DFT results

formula	system	functional	remark	result
bixbyite diindium trioxide	Ni-for-In substitution (Ni_In), S6 site of the In sublattice, net charge +1	PBEsol (partly with r2SCAN force constants) + T-matrix	not checked against measurements; the defect's scattering is probably a little low; a charged defect's resonance can depend on the cell's size; the change in the bonds probably reaches beyond the atoms calculated	lowest phonon scattering resonance frequency (sharp or broad) from phase-shift analysis 4.6 THz
diffusion of Cl along a Σ9 (221)[1-10] symmetrical tilt grain boundary in body-centred cubic Mo	-	RPBE	the same calculation in r2SCAN missed its lab check	Q = E_f + E_m along [1-10] (E_f = 0 if no defect must form) 1.83 eV; Q = E_f + E_m along [11-4] (E_f = 0 if no defect must form) 2.09 eV; activation energy in the easiest direction minus the bulk value -1.17 eV; Q_gb,min − Q_bulk + E_seg -3.28 eV